Calculated properties

| compound | space group | system | lab value | functional | remark | formation energy [eV per atom] |
|---|---|---|---|---|---|---|
| Mg3CuN | Pm-3m | - | - | PET-OMat-S (machine-learned potential) | - | -0.3 |
| C5H9Br4Hg2NO2 | P1 | - | - | GAM | doubtful: it includes the strain energy of another functional's geometry | -0.4 |
| HfTaW2Ge2 | P4mm | - | - | LDA | - | -0.2 |
| trisilver phosphate (Ag3PO4) | I-42m | - | Ag3PO4 (cubic, P-43n): formation enthalpy -990 kJ/mol (298 K) | RPA@r2SCAN | - | -1.2 |
| plumbic oxide (PbO2) | I41/amd | - | PbO2 (plattnerite, P42/mnm): formation enthalpy -277.4 kJ/mol (298.15 K) | r2SCAN+D3(BJ) | doubtful: it includes the strain energy of another functional's geometry | -0.9 |
| ordered In0.5Ga0.5P0.25As0.75 | Cc | P1-ordered, unlike-pair fraction 58% | - | r2SCAN | - | -0.4 |
| Rh4Co5 | I4/mmm | - | - | PBEsol | - | 0.1 |
| Pd3CoPtNi5 | Pm | - | - | PET-OMat-S (machine-learned potential) | - | 0.0 |
| Y2Ga2Se | R-3m | - | - | r2SCAN | - | -1.4 |
| HfNb2Si3Ge3 | C2 | - | - | rev-vdW-DF2 | doubtful: it includes the strain energy of another functional's geometry | -0.5 |
| ordered Mo0.75W0.25Se2 | P-6m2 | - | - | r2SCAN+rVV10 | doubtful: it includes the strain energy of another functional's geometry | -0.7 |
| TaSiC2 | P-4m2 | - | - | HSE06 | - | 0.2 |
| ordered W0.75Mo0.25Se1.5Te0.5 | Pmm2 | - | - | rev-vdW-DF2 | - | -0.4 |
| ordered In0.8Al0.2P0.6Sb0.2As0.2 | Cc | P1-ordered, unlike-pair fraction 100% | - | HSE06 | - | -0.3 |
| CdInAsTe | R3m | - | - | SG4 | - | -0.2 |
| ordered In0.4Ga0.6As | Cm | - | - | r2SCAN | - | -0.4 |
| Ba3FeNb2O9 | P-3m1 | - | - | AM05 | doubtful: it includes the strain energy of another functional's geometry | -2.8 |
| Hf4NiAs | P4/mcc | - | - | r2SCAN | - | -0.6 |
| Hf2NbMn3 | R-3m | - | - | r2SCAN | - | -0.1 |
| MgVH6 | R-3m | - | - | r2SCAN | - | 0.3 |
| IrNiCu3Al5 | Cm | - | - | r2SCAN | - | -0.5 |
| caesium hexafluoroiridate(IV) (Cs2IrF6) | P-3m1 | - | - | BLYP | - | -2.5 |
| TaIr | Cmcm | - | - | LDA | doubtful: it includes the strain energy of another functional's geometry | -0.5 |
| YRu2Hg3 | P6/mmm | - | - | PBEsol | - | 0.2 |